Crystal	Symmetry	Case	Method	Result
Mo4SSe7	P3m1	+0.8% biaxial strain in the (0001) plane	PBE+D3(BJ)	directionally averaged hole effective mass (harmonic mean) 0.985 m0; strain-induced change in total energy 1.603 meV per atom; average in-plane normal stress (+ tensile, − compressive) 1.780 GPa
Ga2AlP3	I-4m2	on the lattice of Ga2AlAs3	DFT (LDA)	directionally averaged hole effective mass (harmonic mean) 0.191 m0; G_VRH 47.87 GPa; aggregate Young's modulus Y (VRH) 109.7 GPa; elastic stiffness coefficient c11 121.3 GPa; elastic stiffness coefficient c12 6.09 GPa
GeSi6C7	R3m	on the lattice of SnSi6C7	GFN1-xTB (tight binding)	directionally averaged hole effective mass (harmonic mean) 0.899 m0
CdZn₃S₂Se₂	P3m1, No. 156	-	DFT-PBE	directionally averaged hole effective mass (harmonic mean) 0.334 m0; G_VRH 24.49 GPa; aggregate Young's modulus Y (VRH) 64.30 GPa; elastic stiffness coefficient c11 89.37 GPa; elastic stiffness coefficient c12 41.87 GPa